According to PET-MAD-S 1.6+D3(BJ) (machine-learned potential), ordered Hf$_{0.5}$Ti$_{0.5}$S$_2$ (P-3m1, No. 164) (+2.4% uniaxial strain parallel to [0001]) has a lowest optical phonon at the zone centre (negative if imaginary) of 32.38 cm⁻¹.
At the EAM (force field) level, WNi2Al (Fm-3m) (at 16 GPa) shows a lowest optical phonon at the zone centre (negative if imaginary) of 219.6 cm⁻¹.
According to GGA-PBEsol, KS3Cl (R3m) has a lowest optical phonon at the zone centre (negative if imaginary) of -65.50 cm⁻¹, a mean electronic relative permittivity of 4.172 and a long-wavelength refractive index (mean over directions) of 2.043.
At the GGA-PBEsol level, ordered In$_{0.25}$Ga$_{0.75}$As$_{0.75}$Sb$_{0.25}$ (Amm2, No. 38) (+4.5% shear, axes [010] and [100]) shows a lowest optical phonon at the zone centre (negative if imaginary) of 43.38 cm⁻¹.
According to PET-MAD-S 1.6 (machine-learned potential), NZr (P6$_3$/mmc, No. 194) ((11-20) plane strained biaxially by -0.5%) has a lowest optical phonon at the zone centre (negative if imaginary) of 171.1 cm⁻¹.
At the GGA-PBE level, hexagonal InN ((11-20) plane strained biaxially by -1.5%) shows a lowest optical phonon at the zone centre (negative if imaginary) of 81.65 cm⁻¹.
At the r²SCAN level, ordered In$_{0.5}$Ga$_{0.5}$N (P3m1, No. 156) ((0001) plane strained biaxially by -0.75%) shows a lowest optical phonon at the zone centre (negative if imaginary) of 102.2 cm⁻¹.
According to vdW-DF-C09, CdCl2-type CoCl2 (R-3m) (-0.8% uniaxial strain along [11-20]) has a lowest optical phonon at the zone centre (negative if imaginary) of 166.1 cm⁻¹.
At the PET-OMat-S (machine-learned potential) level, Br$_3$CsCu$_2$ (Cmcm, No. 63) shows a lowest optical phonon at the zone centre (negative if imaginary) of -45.04 cm⁻¹.
According to GGA-PBE, ZrNbN2 (P4/mmm) (+1.2% biaxial strain in the (001) plane) has a lowest optical phonon at the zone centre (negative if imaginary) of 144.8 cm⁻¹.
According to GGA-PBE, ordered Cd$_{0.5}$Zn$_{0.5}$S$_{0.5}$Se$_{0.5}$ (R3m, No. 160) has a lowest optical phonon at the zone centre (negative if imaginary) of 48.63 cm⁻¹.
At the PET-OMat-S+D3(BJ) (machine-learned potential) level, ordered MoS$_{0.75}$Se$_{0.75}$Te$_{0.5}$ (P3m1, No. 156) shows a lowest optical phonon at the zone centre (negative if imaginary) of 17.96 cm⁻¹.
According to AM05, MoN (P-6m2, No. 187) (fixed NbN cell) has a lowest optical phonon at the zone centre (negative if imaginary) of 406.7 cm⁻¹.
According to PET-OMAD-S (machine-learned potential), ordered Sc$_{0.6}$In$_{0.4}$N (I4/mmm, No. 139) has a lowest optical phonon at the zone centre (negative if imaginary) of 94.81 cm⁻¹.
At the r2SCAN+rVV10 level, BN (P-6m2, No. 187) ((0001) plane strained biaxially by +1.5%) shows a lowest optical phonon at the zone centre (negative if imaginary) of 57.14 cm⁻¹.
At the PET-MAD-S 1.6 (machine-learned potential) level, Hf2Nb2C3N (R3m) shows a lowest optical phonon at the zone centre (negative if imaginary) of 89.27 cm⁻¹.
According to GGA-PBE, CaO$_6$SnTi$_2$ (Amm2, No. 38) has a lowest optical phonon at the zone centre (negative if imaginary) of 105.2 cm⁻¹, a mean electronic relative permittivity of 5.439 and a long-wavelength refractive index (mean over directions) of 2.332.
At the GGA-PBEsol level, N$_2$SiZn (R3m, No. 160) shows a lowest optical phonon at the zone centre (negative if imaginary) of 162.2 cm⁻¹.
According to PBE+D3(BJ), S$_4$SnZr (P2/m, No. 10) (-1% uniaxial strain parallel to [001]) has a lowest optical phonon at the zone centre (negative if imaginary) of 41.21 cm⁻¹.
At the SevenNet-0 (machine-learned potential) level, ordered AlP$_{0.5}$As$_{0.25}$Sb$_{0.25}$ (Pmm2, No. 25) (-1.5% uniaxial strain parallel to [001]) shows a lowest optical phonon at the zone centre (negative if imaginary) of 73.67 cm⁻¹.
According to PET-OMAD-S (machine-learned potential), InN$_3$ScY (I4mm, No. 107) ((100) plane strained biaxially by +1%) has a lowest optical phonon at the zone centre (negative if imaginary) of 107.8 cm⁻¹.
According to PET-OMat-S (machine-learned potential), ordered Si$_{0.5}$Ge$_{0.5}$ (R-3m, No. 166) (+1% uniaxial strain parallel to [11-20]) has a lowest optical phonon at the zone centre (negative if imaginary) of 76.80 cm⁻¹.
According to GGA-PBEsol, InGaAlP3 (P3m1) has a lowest optical phonon at the zone centre (negative if imaginary) of 57.28 cm⁻¹.
According to GGA-PBEsol, HgTe (F-43m, No. 216) (uniaxial [001] strain of +2.4%, laterally clamped) has a lowest optical phonon at the zone centre (negative if imaginary) of 102.7 cm⁻¹.